Simulation summary

Within MACE-MPA-0 (machine-learned potential), L10 PtZn (under biaxial strain of -1.2% in the (001) plane) (remark: without LO-TO splitting) is found to have a highest-frequency Γ mode without LO–TO splitting of 180 cm⁻¹.